First-principles data

## CHCHCHCCH* → CHCHCH* + CHC* on Si-terminated RhSi(011) (MnP type, lattice parameters b < a < c)
RPBE//rev-vdW-DF2 results
remark: not checked against measurements
reaction energy (each species adsorbed separately): -0.01 eV

## bare β-Si3N4(0001), band of the rock of CH3 bonded to N (mixed with the rock of CH3 bonded to C; the 3rd highest in wavenumber of 3 such; 3 modes per cell) at the reacting site after the step Hf(NEtMe)4 → Hf(NEtMe)3* + NEtMe*, 1.5 nm² cell
PBEsol results
remark: not checked against measurements; the product may have lower forms; rough, from few k-points
infrared intensity (per cell, summed over both in-plane directions): 8.4 km/mol

## Ru adatom on Mo(211)
transition-state theory on r2SCAN+rVV10 results
remark: this method missed its lab check on barriers; the program warned about an electronic state; the slab's magnetism may be an artefact
rate per path of hopping in the easiest direction (25 °C): 150 s⁻¹
rate per path of hopping in the easiest direction (100 °C): 18000 s⁻¹
rate per path of hopping in the easiest direction (250 °C): 3.9e+06 s⁻¹
rate per path of hopping in the easiest direction (400 °C): 7.7e+07 s⁻¹

## gas-phase dissociative ionization e⁻ + HfCp(OMe)2 → Hf(OMe)2⁺ + Cp + 2 e⁻
B2GP-PLYP-D3(BJ)//ωB97X-D3(BJ) results
remark: not checked against measurements
thermochemical threshold energy at 0 K: 10.38 eV

## a-SiO2 (4.1 Si-CH3/nm²), C atom (in a molecule with no bond to the surface; bonded to 3 H and C; one of 3 alike) of intact adsorbed GaEt3, coverage 0.69 per nm²
HSE06 ΔSCF on r2SCAN+rVV10 geometries results
remark: not checked against measurements; one small patch, and a learned potential made the glass
core-level C 1s binding-energy shift (relative to C bonded to 3 H and C in gaseous GaEt3): -1.19 eV

## the gas-phase dissociation SnH(OMe)⁻ → SnH + OCH3⁻
ωB97M-V//ωB97X-D3(BJ) results
remark: not checked against measurements
dissociation energy at 0 K: 2.64 eV

## gaseous SiI2, name: diiodosilylene
r2SCAN-D4//ωB97X-D3(BJ) results
adiabatic ionization energy: 8.46 eV

## one Ni atom replacing one Si atom 1.5 Å under the Si-terminated (111) face of CoSi2
rev-vdW-DF2 results
remark: this method missed its lab check on pure metals; the thin clean slab is slightly more stable with its upper planes slid
substitution energy (Ni taken from ferromagnetic solid Ni, Si returned to solid Si): 0.80 eV
segregation energy (from the like site 6.1 Å deep, negative if this site is favored): 0.15 eV

## splitting of chemisorbed SiI2CH3 into adsorbed SiICH3 and an iodine adatom on Si-terminated WSi2(112) with the tetragonal structure
rev-vdW-DF2 results
Si-I distance in the transition state (breaking bond): 2.86 Å
magnitude of the transition state's imaginary frequency (rigid slab): 15 cm-1
net Bader charge on the adsorbate in the transition state: -0.25 e
zero-point correction to the forward barrier: -0.02 eV

## amorphous SiO2 (OH/Si = 1/6, modeled as Si36O75H6), one NH3 molecule, at one cell's bottleneck, centred 0.6 Å from the nearest atom of the undisturbed glass, closest contact H to O 2.01 Å, at the transition state
r2SCAN+rVV10 results
remark: the glass is a bond-switching model; what the saddle joins is unconfirmed; the barrier is only a lower bound for its path; a lower path may be missing
harmonic wavenumber of the guest with the glass held still (highest mode): 3480 cm-1
harmonic wavenumber of the guest with the glass held still (2nd highest mode): 3470 cm-1
harmonic wavenumber of the guest with the glass held still (3rd highest mode): 3380 cm-1
harmonic wavenumber of the guest with the glass held still (4th highest mode): 1670 cm-1
harmonic wavenumber of the guest with the glass held still (5th highest mode): 1630 cm-1
harmonic wavenumber of the guest with the glass held still (6th highest mode): 1320 cm-1

## gaseous SiHClBrI, name: bromochloroiodosilane
r2SCAN-D4//ωB97X-D3(BJ) results
remark: this method's mean absolute error is over its lab check's limit
vertical ionization energy: 9.71 eV

## O_Rh in the first atomic plane of stepped Rh(211), O relaxes off the site
rev-vdW-DF2 results
remark: this method missed its lab check on pure metals
substitution energy (O taken from gaseous H2O minus H2, Rh returned to solid Rh): 0.53 eV
segregation energy (from the like site 4.5 Å deep, negative if this site is favored): -3.08 eV

## Me2AlCl adsorbed on the Ge(100)-(2×1) surface with each dimer atom capped by one H, coverage 0.78 per nm², intact
HSE06-D3//r2SCAN+rVV10 results
remark: not checked against measurements; counts from the monomer, though the vapour can be largely dimers
adsorption energy (negative if bound): -0.82 eV

## C6H6 adsorbed on Al-terminated γ-TiAl(110), 1.83 nm² cell
RPBE//rev-vdW-DF2 results
remark: not checked against measurements
mean adsorption energy per adsorbate (negative if bound) (0.5 per nm²): 0.19 eV
mean adsorption energy per adsorbate (negative if bound) (1.1 per nm²): 0.21 eV
mean adsorption energy per adsorbate (negative if bound) (1.6 per nm²): 0.22 eV
mean adsorption energy per adsorbate (negative if bound) (2.2 per nm²): 0.23 eV
mean adsorption energy per adsorbate (negative if bound) (2.7 per nm²): 0.21 eV

## B on Se's site in free-standing monolayer 2H-WSe2
r2SCAN+rVV10 results
remark: such values missed their lab check
transition level above valence band (+1/0): -0.20 eV
transition level below conduction band (+1/0): 1.90 eV
transition level relative to the vacuum level (+1/0): -5.54 eV
transition level above valence band (0/-1): 0.62 eV
transition level below conduction band (0/-1): 1.08 eV
transition level relative to the vacuum level (0/-1): -4.72 eV

## F solute at the Σ3 (112)[1-10] STGB in fcc Ir, one solute atom per 0.72 nm²
PBEsol results
remark: the same calculation in r2SCAN missed its lab check
segregation energy from a substitutional site in bulk Ir (negative if bound) (most stable site): -1.34 eV

## non-crystalline TiO2, one Ar atom, at one cell's bottleneck, in a ring of 5 Ti and 5 O atoms, centred 1.46 Å from the nearest atom of the undisturbed glass, closest contact Ar to O 2.40 Å
r2SCAN on r2SCAN+rVV10 geometries results
remark: not checked against measurements; a learned potential made the glass; bonds of the glass change; a lower path may be missing
barrier to permeation (highest point of the easiest path through the glass, relative to the free gas): 4.65 eV
barrier to diffusion (highest point of the easiest path through the glass, relative to the lowest site): 3.30 eV

## displacement of 2 H2O from aqueous [Al(H2O)6]³⁺ by one C3H2O4²⁻ ion to form [Al(C3H2O4)(H2O)4]⁺, ligand, in any protonation state: malonate
ωB97M-V/SMD//B3LYP-D4 with 12 explicit outer waters plus a DLPNO-CCSD(T) correction found without them results
remark: the same calculation in ωB97M-V/SMD missed its lab check; the method's mean absolute error on like measurements is 2.3 log units
log10 of the binding constant at 25 °C: 12.3

## ScCd3 [#194], r2SCAN structure
r2SCAN + spin-orbit coupling + Boltzmann transport with a constant mean free path results
remark: the same calculation in r2SCAN missed its lab check; the mean Hall coefficient's sign depends on the scattering that is assumed
ordinary weak-field Hall coefficient at 295 K (negative if electron-like) (field along a): -1.61 ×10⁻¹⁰ m³/C
ordinary weak-field Hall coefficient at 295 K (negative if electron-like) (field along c): 6.67 ×10⁻¹⁰ m³/C
ordinary weak-field Hall coefficient at 295 K (negative if electron-like) (averaged over directions): 1.15 ×10⁻¹⁰ m³/C

## wurtzite GaN with La on 41.7% of the cation sites, stress-free, one quasi-random Ga28La20N48 cell, single domain
r2SCAN+rVV10 results
remark: this method missed its lab check; uncertain, as one strain is very soft
piezoelectric constant d33: 18.4 pm/V
piezoelectric constant d31: -11.1 pm/V
piezoelectric constant d15: -29.1 pm/V

## gaseous AsH2, name: arsenic dihydride
ωB97M-V//ωB97X-D3(BJ) results
change in the cation's energy on relaxing from the neutral's geometry: 0.00 eV
change in the anion's energy on relaxing from the neutral's geometry: 0.00 eV

## Si(100)-(2×1) surface with one OH and one H per dimer and all OH groups aligned on one side of the row, aniline adsorbed, 1.18 nm² cell
ωB97M-V//r2SCAN+rVV10 results
remark: not checked against measurements
molecular adsorption energy (negative if bound): -0.78 eV

## interstitial H near the interface of HfO2 on Si(001), 0.3 Å into the Si from interface 1, the upper (001) face of Si against HfO2, bonded to 1 O at charge +1, bonded to 2 Hf at charge -1
r2SCAN results
remark: one site in one model; one charge is only metastable; a lower state of another sort isn't counted; its depth differs with its charge; the same calculation in HSE06 missed its lab check
transition level above valence band of Si (+1/0): 2.61 eV
transition level above valence band of Si (0/-1): -0.42 eV

## substitutional N on the O site in amorphous In-Zn-O (In:Zn = 1:1), at an O site originally bonded to Zn at 1.97 Å, Zn at 1.98 Å, Zn at 2.02 Å, In at 2.21 Å
HSE06 (relaxed in HSE06) results
remark: a learned potential made the glass; not checked against measurements, and a related check on crystals missed; one site in one model
reaction energy of filling the O vacancy (negative if favourable) (from ½N2, charge 0 when empty and -1 when filled, Fermi level at the conduction band minimum): 0.37 eV
reaction energy of filling the O vacancy (negative if favourable) (from ½N2, charge +2 when empty and -1 when filled, Fermi level at the conduction band minimum): 1.25 eV

## third transition state in the aqueous cleavage of the B-N bond of B(NH2)(OH)-NHB(NH2)2 (a cluster model of boron nitride) by acid hydrolysis with H3O⁺, 3 further explicit waters, etchant at 1 mol/L, associative path; at this point: 3 H transfers
B3LYP-D4/C-PCM results
B-N distance (bond to the leaving group): 1.517 Å
magnitude of the imaginary frequency: 576 cm-1

## supported W_6 cluster on bare MgO(100), lowest form found, unreacted with the surface
PBEsol results
remark: the same calculation in r2SCAN+rVV10 missed its lab check
binding energy per atom against isolated adatoms (positive if bound): 4.21 eV
energy to detach one atom as an isolated adatom: 5.40 eV
energy per atom relative to the bulk metal: 3.29 eV
binding energy per atom against free atoms (positive if bound): 5.85 eV
energy to split into adsorbed clusters of 4 and 2 atoms: 6.26 eV
energy to split into adsorbed clusters of 3 and 3 atoms: 7.05 eV

## amorphous 4:2:3 indium-gallium-zinc oxide, Ga atom (bonded to 4 O at 1.83 to 1.91 Å), defect-free, quenched sample 5
r2SCAN with semicore states results
remark: such values missed their lab check; a learned potential made the glass
quadrupole coupling C_Q of ⁷¹Ga: -14.8 MHz

## gas-phase protolysis MoOCl4 + (CH3)3CNH2 → MoO((CH3)3CNH)Cl3 + HCl
PW6B95-D3(BJ)//ωB97X-D3(BJ) results
remark: the same calculation in ωB97M-V missed its lab check on activation energies
activation enthalpy at 298 K (from separated reactants, singlet path): 24.3 kJ/mol

## Si(GeH3)(OH)2–GeH3 + H2O (aqueous Si–Ge cleavage, SiGe cluster model), 3 further explicit waters, in pure water, associative path
r2SCAN-D4/SMD//B3LYP-D4 results
remark: this method missed its lab check; the change with temperature is unreliable; ωB97M-V's barriers for Ge and SiGe are far above those from measured etch rates
log10 of the Eyring rate per bond in s⁻¹ (80 °C, in pure water): 1.7
log10 of the Eyring rate per bond in s⁻¹ (160 °C, in pure water): 2.0

## gas-phase dissociation SnMe2(OMe)⁻ → SnMe2 + OCH3⁻
ωB97M-V//ωB97X-D3(BJ) results
remark: not checked against measurements
dissociation energy at 0 K: 2.68 eV

## GaAs [#216], Na_i at the (111) ESF, charge +1, relative to its lowest site in the bulk on the polar fault's lower-energy side
PBEsol on rescaled r2SCAN geometries (VASP) results
remark: not checked against measurements; uncertain by about 0.005 eV from the potential step across the fault
site energy (0.4 Å from the fault's middle towards the anion face, beside 4 Ga and 6 As): -0.027 eV
site energy (3.2 Å from the fault's middle towards the cation face, beside 3 As and 3 Ga): -0.419 eV

## bulk Cu crystal [Fm-3m], etch reaction Cu(s) + HCl(g) + NH3(g) → CuCl(NH3)(g) + 0.5 H2(g)
r2SCAN+rVV10 results
overall reaction energy per atom removed: 0.38 eV